Simulation summary

[hybrid DFT (HSE06)] Mg3Y3Pd2Au, (10-10) surface slab, thickness t ≈ 13 Å (ordered-cell indices): vacuum work function = 3.22 eV
[hybrid DFT (HSE06)] tetragonal MgCo4Ge6 (I-42m, #121), (001) surface, 4.3 Å thick: vacuum work function = 4.96 eV
[DFT (r2SCAN)] rhombohedral MgPdF6 (R-3, #148), (10-10) surface, 7.2 Å thick: vacuum work function = 8.99 eV
[DFT (r2SCAN)] rhombohedral BaPdAgZn (R3m, #160), (11-20) surface, 4.5 Å thick (remark: doubtful): vacuum work function = 3.29 eV
[DFT (PBEsol)] hexagonal La2Cu3Ga6 (P-62m, #189), (10-10) surface, 6.6 Å thick: vacuum work function = 3.35 eV
[DFT (PBEsol)] tetragonal BaInP (P4/nmm, #129), (110) surface, 9.6 Å thick: vacuum work function = 3.62 eV
[DFT (r2SCAN)] monoclinic Co2PtNi2 (C2/m, #12), (001) surface, 12.1 Å thick: vacuum work function = 4.22 eV
[DFT (r2SCAN)] orthorhombic Ni3Cu2Al5 (Cmmm, #65), (100) surface, 6.1 Å thick: vacuum work function = 4.75 eV
[DFT (PBEsol)] tetragonal ZrGaSe (P4/nmm, #129), (100) surface, 7.3 Å thick: vacuum work function = 4.42 eV
[hybrid DFT (HSE06)] tetragonal Zr4VCN4 (I4mm, #107), (110) surface, 4.5 Å thick: vacuum work function = 2.61 eV
[hybrid DFT (HSE06)] monoclinic CoPd2 (C2/m, #12), (001) surface, 11.9 Å thick: vacuum work function = 4.56 eV
[DFT (PBEsol)] Sc4Ir3Ag (R-3m), (11-20) surface, 11.4 Å film: vacuum work function = 3.95 eV